Computed values

InSbS3 (Cmc2_1, #36) by r²SCAN+D3(BJ) => electron effective mass m* 0.37 m_0
Ba2Ag5BiSe2S4 (C2/m, #12) by rev-vdW-DF2 => electron effective mass m* 0.53 m_0
InGa4P4Sb (R3m) by HSE06 => electron effective mass m* 0.16 m_0
BaSrCa2Zn2Te6 (Amm2, #38) by HISS => electron effective mass m* 0.35 m_0
LiCuSe (F-43m) by SG4 => electron effective mass m* 0.08 m_0
KRb3I4Br2Cl2 (P1, #1) by PBEsol => electron effective mass m* 0.71 m_0
ScAl2N3 (Imm2) by PBEsol => electron effective mass m* 0.49 m_0
AuCuInGaTe2Se2 (P1, #1) by HSE06 => electron effective mass m* 0.07 m_0
Ga3AlSb2P2 (Cmm2, #35) by MS1 (remark: doubtful) => electron effective mass m* 0.17 m_0
PdTeBr2 (P21/m) by r²SCAN+D3(BJ) => electron effective mass m* 0.50 m_0
sodium platinum iodide Na2PtI6 (R-3, #148) by HSE06+D3(BJ) => electron effective mass m* 1.35 m_0
KTlSeS (Ima2, #46) by r²SCAN (remark: doubtful) => electron effective mass m* 0.42 m_0
strontium calcium oxide Sr5CaO6 (C2/m, #12) by PBEsol (remark: doubtful) => electron effective mass m* 0.51 m_0
LiTaOsSn intermetallic (F-43m, #216) by MS2 => electron effective mass m* 0.41 m_0
BaHBr2 (P2/m, #10) by r²SCAN+D4 (remark: doubtful) => electron effective mass m* 0.55 m_0
Ra2Be4As3P (Amm2, #38) by r²SCAN => electron effective mass m* 0.46 m_0
In2SeBr4 (I4/mmm, #139) by rev-vdW-DF2 (remark: doubtful) => electron effective mass m* 0.58 m_0
Ca2Br3F (Pn-3m) by HSE06 => electron effective mass m* 0.39 m_0
magnesium zinc telluride Mg4ZnTe5 (R3m, #160) by TASK => electron effective mass m* 0.24 m_0
Cs3Rb3H3BrCl2 (Cm, #8) by vdW-DF3-opt1 => electron effective mass m* 0.49 m_0
RbBrF (I4/mmm, #139) by AM05 => electron effective mass m* 1.16 m_0
ErSBr (Pmmn, #59) by HSE06+D3(BJ) (remark: doubtful) => electron effective mass m* 4.22 m_0
Zn2PbSeS3 (Cm) by SCAN+rVV10 => electron effective mass m* 0.13 m_0
yttrium lutetium tantalum oxide YLuTa2O8 (C2, #5) by LDA => electron effective mass m* 1.31 m_0